Calculated properties

With DFT-r2SCAN, we obtain for an O atom (neighbours Ga at 1.94 Å (which has 5 O), Ga at 1.99 Å (5 O), In at 2.24 Å (5 O), In at 2.30 Å (6 O); 1.74 Å from the defect) at an O vacancy (charge +2; the missing O was bonded to 3 Ga; nearest metals Ga at 1.7 Å, Ga at 2.1 Å, Ga at 2.7 Å, Ga at 2.7 Å and In at 3.3 Å) in amorphous InGaZnO4 (cooled at 3 K/ps) (remark: such values missed their lab check; a learned potential made the glass; includes a lasting rearrangement of the glass) a ¹⁷O C_Q of 3.14 MHz and a η (EFG) of 0.56.
Calculations on an O atom (bonded to 2 Ga and 1 Zn at 1.82 to 1.94 Å) in amorphous mixed oxide of indium, gallium and zinc in the atomic proportions 2:2:1 (defect-free, quenched sample 7) with LAK on r²SCAN geometries (remark: such values missed their lab check; a learned potential made the glass; the sign means little, as η is near 1) yield a ¹⁷O C_Q of 3.56 MHz.
Calculations on an O atom (bonded to 3 In; 3.18 Å from the defect) at an O vacancy (charge 0; the missing O was bonded to 4 In; nearest metals In at 1.6 Å, In at 1.8 Å, In at 2.4 Å, In at 2.5 Å and In at 3.7 Å) in In2O3 (amorphous) with DFT-r2SCAN (remark: such values missed their lab check; a learned potential made the glass) yield a ¹⁷O C_Q of 3.38 MHz and a η (EFG) of 0.43.
With LAK on r²SCAN geometries, we obtain for an O atom (bonded to 1 In, 1 Ga and 1 Zn; 3.51 Å from the defect) at interstitial H (charge -1; as H on metal; nearest metals Ga at 1.5 Å, Zn at 2.5 Å, In at 2.5 Å, Ga at 3.0 Å and Zn at 3.4 Å) in amorphous mixed oxide of indium, gallium and zinc in the atomic proportions 1:3:2 (remark: such values missed their lab check; a learned potential made the glass; usually not the lowest form at this charge) a ¹⁷O C_Q of 4.47 MHz.